Formula, Space group, Theory, Result
SrMgPtGe2, I-4m2, HSE12, theoretical Eg 0.00 eV
epsilon-dititanium nitride, -, PBEsol+DMFT, largest long-lived d-shell local moment in the paramagnetic state 0.082 Bohr magnetons; max. d-shell μ_inst 1.562 Bohr magnetons; effective mass enhancement 1.178